{"formula": "MgHfSi2O7", "sg": "C2", "case": "Au substituting for Mg, 1 in 4", "xc": "r²SCAN", "total magnetic moment per cell [μ_B]": 1, "maximum spin magnetic moment on a single atom [μ_B]": 0.527}